Calculated properties

Within r²SCAN (on a learned potential's structures, which DFT didn't relax again where its forces were small, with any size correction from that potential's own relaxations), beta-magnesium arsenide (ion: Mg, by: vacancy, directions: 3) is found to have a 3D percolation barrier for vacancy-mediated Mg migration of 0.66 eV.